With PBE+SOC, we obtain for a 2D sheet of As1 Cd2 O6 P1 (remark: doubtful) a CBM depth below vacuum of 6.06 eV.
With hybrid DFT (HSE06), we obtain for a 2D sheet of ordered Sb2Se0.5S0.5Te2 (#6) (1L) (remark: doubtful) a CBM depth below vacuum of 4.18 eV.
Calculations on a sheet of CdTeMoO6 (P-421m) (2 layers) with r2SCAN+rVV10 yield a CBM depth below vacuum of 4.89 eV.
With revTPSS, we obtain for a slab cut parallel to the (100) plane of Mg1 O3 Si1 (film thickness ~10 Å, plane indexed on the ordered lattice) a CBM depth below vacuum of 3.08 eV.
Calculations on ordered Ga0.5Al0.5N(11-20) surface (#156) (9.4 Å slab) with PBE+D3 yield a CBM depth below vacuum of 3.47 eV.
Calculations on a 2D sheet of Mo1 S2 with DFT (PBEsol) yield a CBM depth below vacuum of 4.16 eV.
Calculations on the (11-20) surface of w-BN (P63mc) (8.9 Å film) with DFT (LDA) yield a CBM depth below vacuum of 3.23 eV. As measured, BN (cubic, F-43m) has an electron affinity of -0.3 eV.
With WC, we obtain for lonsdaleite Si(10-11) surface (H-capped slab of thickness 10.3 Å) a CBM depth below vacuum of 3.85 eV.
With hybrid DFT (HSE06), we obtain for Ag1 Ga1 Te2(1 1 0) surface (#122) (4.5 Å slab) a CBM depth below vacuum of 3.45 eV.
With rev-vdW-DF2, we obtain for a sheet of Sb4SeTe5 (C2/m) (1 layer) a CBM depth below vacuum of 4.54 eV.
Calculations on a slab cut parallel to the (110) plane of Na2 Te1 (≈8 Å thick, Na → Ag substitution at the outermost Na sites) with DFT (PBE) yield a CBM depth below vacuum of 4.94 eV.
Calculations on a 2D sheet of Se1 Te1 Zr1 (#160) (2L) with rSCAN yield a CBM depth below vacuum of 5.33 eV.
Calculations on the (11-20) surface of GaAlPSb (P3m1) (8.3 Å film) with DFT (r2SCAN) yield a CBM depth below vacuum of 3.84 eV.
Calculations on C1 Li4 Sr1 Te1(11-20) surface (#160) (8.5 Å slab) with DFT (LDA) (remark: doubtful: the cells may differ in a second way, such as a distortion that only some of them made, so their differences needn't come from the stated change) yield a CBM depth below vacuum of 2.30 eV.
Calculations on the (11-20) surface of NaBiTe2 (R3m) (5.2 Å film) with DFT (LDA) yield a CBM depth below vacuum of 4.54 eV.
Calculations on the (100) surface of Al5P2As3 (Imm2) (7.9 Å film) with PW91 yield a CBM depth below vacuum of 4.29 eV.
Calculations on the (111) surface of Cs2SnI6 (Fm-3m) (20.0 Å film) with revPBE yield a CBM depth below vacuum of 5.12 eV.
With DFT (PBEsol), we obtain for ordered In0.6Ga0.4P0.8As0.2(11-20) surface (#160) (8.2 Å slab) a CBM depth below vacuum of 3.81 eV.
Calculations on Cl3 Cs1 Sr1(1 1 0) surface (#63) (16.5 Å slab) with PBE+D3 yield a CBM depth below vacuum of 1.42 eV.
Calculations on the (11-20) surface of Rb4PtPdC4 (P-3m1) (8.0 Å film) with PBE0@PBE yield a CBM depth below vacuum of 1.41 eV.
With PBE+SOC, we obtain for rhombohedral Sb(0001) surface (3.7 Å slab) a CBM depth below vacuum of 4.16 eV.
With DFT (PBEsol), we obtain for the (100) surface of B2Te5 (I4/m) (8.0 Å film) a CBM depth below vacuum of 4.11 eV.
Calculations on CuPt-ordered In0.5Ga0.5Sb(11-20) surface (6.7 Å slab) with DFT (PBEsol) yield a CBM depth below vacuum of 4.60 eV.
With DFT (LDA), we obtain for a neutral selenium vacancy in a sheet of ordered GaSe0.5S0.5 (supercell of 48 atoms) a CBM depth below vacuum of 4.20 eV.